Formula  Case  Theory  Remark  Result
polar orthorhombic (Pca21) ZrO2 with Y on 6.25% of the cation sites and Ta on 6.25% of the cation sites  stress-free, one quasi-random Zr28Y2Ta2O64 cell  r²SCAN  -  average low-frequency dielectric constant at constant strain 26.3; clamped static relative permittivity along a (long axis) 22.2; strain-clamped static dielectric constant ε<sub>bb</sub> 28.7; static dielectric constant parallel to the polarization axis c at constant strain 28.0
polar orthorhombic (Pca21) Hf0.5Zr0.5O2 with Er on 6.25% of the cation sites and compensating vacancies on 1.56% of the O sites  (111) film at 0% biaxial strain, one quasi-random Hf15Zr15Er2O63 cell  LDA  not checked against measurements  average low-frequency dielectric constant at constant strain 22.8; clamped out-of-plane dielectric constant of the film (static) 22.5; direction-averaged optical permittivity 5.25; clamped static relative permittivity along a (long axis) 19.9; strain-clamped static dielectric constant ε<sub>bb</sub> 24.4; static dielectric constant parallel to the polarization axis c at constant strain 24.1